Simulation summary

r²SCAN+rVV10 shifted to the HSE06 gap gives C17H9ClN2O2 (space group P-1, #2) an energy at which direct absorption first reaches 1 per micrometre of 3.54 eV, a calculated energy difference ΔE (absorption onset minus band gap) of 0.23 eV, an energy at which direct absorption first reaches 10 per micrometre of 3.90 eV, a direct optical absorption coefficient α at λ = 589 nm of 0.00 per μm and an ideal solar cell efficiency for a 0.5 μm thick absorber with direct absorption only of 1.2 %.
r²SCAN shifted to the HSE06 gap gives K3Y(BO3)2 (space group Pnnm) an energy at which direct absorption first reaches 1 per micrometre of 6.08 eV, a calculated energy difference ΔE (absorption onset minus band gap) of 1.21 eV, an energy at which direct absorption first reaches 10 per micrometre of 7.22 eV, a direct optical absorption coefficient α at λ = 589 nm of 0.00 per μm and an ideal solar cell efficiency for a 0.5 μm thick absorber with direct absorption only of 0.0 %.
r²SCAN shifted to the HSE06 gap predicts that orthorhombic GdInO3 has an energy at which direct absorption first reaches 1 per micrometre of 4.67 eV, a calculated energy difference ΔE (absorption onset minus band gap) of 0.44 eV, an energy at which direct absorption first reaches 10 per micrometre of 5.30 eV, a direct optical absorption coefficient α at λ = 589 nm of 0.00 per μm and an ideal solar cell efficiency for a 0.5 μm thick absorber with direct absorption only of 0.0 %.
r²SCAN shifted to the HSE06 gap predicts that rhombohedral BaCeO3 (space group R-3c) has an energy at which direct absorption first reaches 1 per micrometre of 4.47 eV, a calculated energy difference ΔE (absorption onset minus band gap) of 0.34 eV, an energy at which direct absorption first reaches 10 per micrometre of 4.65 eV, a direct optical absorption coefficient α at λ = 589 nm of 0.00 per μm and an ideal solar cell efficiency for a 0.5 μm thick absorber with direct absorption only of 0.0 %.
r²SCAN+U shifted to the HSE06 gap gives RbLi2CeBr6 (space group R-3, #148) an energy at which direct absorption first reaches 1 per micrometre of 6.19 eV, a calculated energy difference ΔE (absorption onset minus band gap) of 1.36 eV, an energy at which direct absorption first reaches 10 per micrometre of 7.21 eV, a direct optical absorption coefficient α at λ = 589 nm of 0.00 per μm and an ideal solar cell efficiency for a 0.5 μm thick absorber with direct absorption only of 0.0 %.
r²SCAN+U shifted to the HSE06 gap gives AgCoPaO4 (space group Imma, #74) an energy at which direct absorption first reaches 1 per micrometre of 3.43 eV, a calculated energy difference ΔE (absorption onset minus band gap) of 0.19 eV, an energy at which direct absorption first reaches 10 per micrometre of 4.01 eV, a direct optical absorption coefficient α at λ = 589 nm of 0.00 per μm and an ideal solar cell efficiency for a 0.5 μm thick absorber with direct absorption only of 1.5 %.
r²SCAN shifted to the HSE06 gap gives SrGeTeO6 (space group P-31c, #163) an energy at which direct absorption first reaches 1 per micrometre of 5.52 eV, a calculated energy difference ΔE (absorption onset minus band gap) of 0.37 eV, an energy at which direct absorption first reaches 10 per micrometre of 5.98 eV, a direct optical absorption coefficient α at λ = 589 nm of 0.00 per μm and an ideal solar cell efficiency for a 0.5 μm thick absorber with direct absorption only of 0.0 %.
r²SCAN+U shifted to the HSE06 gap gives MnSe2O5 (space group C2/c, #15) an energy at which direct absorption first reaches 1 per micrometre of 3.77 eV, a calculated energy difference ΔE (absorption onset minus band gap) of 0.06 eV, an energy at which direct absorption first reaches 10 per micrometre of 4.95 eV, a direct optical absorption coefficient α at λ = 589 nm of 0.00 per μm and an ideal solar cell efficiency for a 0.5 μm thick absorber with direct absorption only of 0.3 %.
r²SCAN+rVV10 shifted to the HSE06 gap predicts that Zn(HSeO3)2·4H2O (space group C2/c, #15) has an energy at which direct absorption first reaches 1 per micrometre of 6.55 eV, a calculated energy difference ΔE (absorption onset minus band gap) of 0.13 eV, an energy at which direct absorption first reaches 10 per micrometre of 6.71 eV, a direct optical absorption coefficient α at λ = 589 nm of 0.00 per μm and an ideal solar cell efficiency for a 0.5 μm thick absorber with direct absorption only of 0.0 %.
r²SCAN+U shifted to the HSE06 gap predicts that KMgUBr6 (space group P-31c, #163) has an energy at which direct absorption first reaches 1 per micrometre of 3.06 eV, a calculated energy difference ΔE (absorption onset minus band gap) of 0.00 eV, an energy at which direct absorption first reaches 10 per micrometre of 3.62 eV, a direct optical absorption coefficient α at λ = 589 nm of 0.00 per μm and an ideal solar cell efficiency for a 0.5 μm thick absorber with direct absorption only of 3.6 %.
r²SCAN shifted to the HSE06 gap predicts that Sr3UO6 (space group P21/c, #14) has an energy at which direct absorption first reaches 1 per micrometre of 4.31 eV, a calculated energy difference ΔE (absorption onset minus band gap) of 0.18 eV, an energy at which direct absorption first reaches 10 per micrometre of 5.20 eV, a direct optical absorption coefficient α at λ = 589 nm of 0.00 per μm and an ideal solar cell efficiency for a 0.5 μm thick absorber with direct absorption only of 0.0 %.
r²SCAN+U shifted to the HSE06 gap predicts that FeIn2AlO6 (space group R3, #146) has an energy at which direct absorption first reaches 1 per micrometre of 3.93 eV, a calculated energy difference ΔE (absorption onset minus band gap) of 0.12 eV, an energy at which direct absorption first reaches 10 per micrometre of 4.40 eV, a direct optical absorption coefficient α at λ = 589 nm of 0.00 per μm and an ideal solar cell efficiency for a 0.5 μm thick absorber with direct absorption only of 0.1 %.
r²SCAN shifted to the HSE06 gap gives K2TlVO4 (space group Pmmn, #59) an energy at which direct absorption first reaches 1 per micrometre of 4.65 eV, a calculated energy difference ΔE (absorption onset minus band gap) of 0.26 eV, an energy at which direct absorption first reaches 10 per micrometre of 4.73 eV, a direct optical absorption coefficient α at λ = 589 nm of 0.00 per μm and an ideal solar cell efficiency for a 0.5 μm thick absorber with direct absorption only of 0.0 %.
r²SCAN shifted to the HSE06 gap gives LaZrSbO6 (space group P-31c, #163) an energy at which direct absorption first reaches 1 per micrometre of 5.73 eV, a calculated energy difference ΔE (absorption onset minus band gap) of 0.34 eV, an energy at which direct absorption first reaches 10 per micrometre of 6.02 eV, a direct optical absorption coefficient α at λ = 589 nm of 0.00 per μm and an ideal solar cell efficiency for a 0.5 μm thick absorber with direct absorption only of 0.0 %.
r²SCAN shifted to the HSE06 gap predicts that TiSi2O6 (space group Pbca, #61) has an energy at which direct absorption first reaches 1 per micrometre of 6.07 eV, a calculated energy difference ΔE (absorption onset minus band gap) of 0.10 eV, an energy at which direct absorption first reaches 10 per micrometre of 6.19 eV, a direct optical absorption coefficient α at λ = 589 nm of 0.00 per μm and an ideal solar cell efficiency for a 0.5 μm thick absorber with direct absorption only of 0.0 %.
r²SCAN+U shifted to the HSE06 gap gives Li2MnGeCl6 (space group R3, #146) an energy at which direct absorption first reaches 1 per micrometre of 4.59 eV, a calculated energy difference ΔE (absorption onset minus band gap) of 0.15 eV, an energy at which direct absorption first reaches 10 per micrometre of 4.64 eV, a direct optical absorption coefficient α at λ = 589 nm of 0.00 per μm and an ideal solar cell efficiency for a 0.5 μm thick absorber with direct absorption only of 0.0 %.
r²SCAN shifted to the HSE06 gap+SOC gives TlCaBiCl6 (space group P-31c, #163) an energy at which direct absorption first reaches 1 per micrometre of 3.24 eV, a calculated energy difference ΔE (absorption onset minus band gap) of 0.02 eV, an energy at which direct absorption first reaches 10 per micrometre of 3.67 eV, a direct optical absorption coefficient α at λ = 589 nm of 0.00 per μm and an ideal solar cell efficiency for a 0.5 μm thick absorber with direct absorption only of 2.5 %.
r²SCAN+rVV10 shifted to the HSE06 gap predicts that CdMoPoO6 (space group P-421m, #113) has an energy at which direct absorption first reaches 1 per micrometre of 4.35 eV, a calculated energy difference ΔE (absorption onset minus band gap) of 0.26 eV, an energy at which direct absorption first reaches 10 per micrometre of 4.47 eV, a direct optical absorption coefficient α at λ = 589 nm of 0.00 per μm and an ideal solar cell efficiency for a 0.5 μm thick absorber with direct absorption only of 0.0 %.
r²SCAN+rVV10 shifted to the HSE06 gap predicts that FrPb2Cl5 (space group I4/mcm) has an energy at which direct absorption first reaches 1 per micrometre of 4.95 eV, a calculated energy difference ΔE (absorption onset minus band gap) of 0.12 eV, an energy at which direct absorption first reaches 10 per micrometre of 4.97 eV, a direct optical absorption coefficient α at λ = 589 nm of 0.00 per μm and an ideal solar cell efficiency for a 0.5 μm thick absorber with direct absorption only of 0.0 %.
r²SCAN+U shifted to the HSE06 gap gives Rb3Na2UF9 (space group P-3m1, #164) an energy at which direct absorption first reaches 1 per micrometre of 5.92 eV, a calculated energy difference ΔE (absorption onset minus band gap) of 2.28 eV, an energy at which direct absorption first reaches 10 per micrometre of 6.52 eV, a direct optical absorption coefficient α at λ = 589 nm of 0.00 per μm and an ideal solar cell efficiency for a 0.5 μm thick absorber with direct absorption only of 0.0 %.
r²SCAN+U shifted to the HSE06 gap predicts that SrV2F6 (space group P-31m) has an energy at which direct absorption first reaches 1 per micrometre of 5.15 eV, a calculated energy difference ΔE (absorption onset minus band gap) of 1.53 eV, an energy at which direct absorption first reaches 10 per micrometre of 5.88 eV, a direct optical absorption coefficient α at λ = 589 nm of 0.00 per μm and an ideal solar cell efficiency for a 0.5 μm thick absorber with direct absorption only of 0.0 %.
r²SCAN shifted to the HSE06 gap predicts that KHf2(PO4)3 (space group R-3c, #167) has an energy at which direct absorption first reaches 1 per micrometre of 7.23 eV, a calculated energy difference ΔE (absorption onset minus band gap) of 0.19 eV, an energy at which direct absorption first reaches 10 per micrometre of 7.37 eV, a direct optical absorption coefficient α at λ = 589 nm of 0.00 per μm and an ideal solar cell efficiency for a 0.5 μm thick absorber with direct absorption only of 0.0 %.
r²SCAN+rVV10 shifted to the HSE06 gap predicts that RhBr2Cl (space group Fddd, #70) has an energy at which direct absorption first reaches 1 per micrometre of 2.95 eV, a calculated energy difference ΔE (absorption onset minus band gap) of 0.07 eV, an energy at which direct absorption first reaches 10 per micrometre of 3.05 eV, a direct optical absorption coefficient α at λ = 589 nm of 0.00 per μm and an ideal solar cell efficiency for a 0.5 μm thick absorber with direct absorption only of 5.0 %.
r²SCAN shifted to the HSE06 gap predicts that Pb2Pd(SeO3)2Cl2 (space group P21/c) has an energy at which direct absorption first reaches 1 per micrometre of 3.27 eV, a calculated energy difference ΔE (absorption onset minus band gap) of 0.25 eV, an energy at which direct absorption first reaches 10 per micrometre of 3.63 eV, a direct optical absorption coefficient α at λ = 589 nm of 0.00 per μm and an ideal solar cell efficiency for a 0.5 μm thick absorber with direct absorption only of 2.2 %.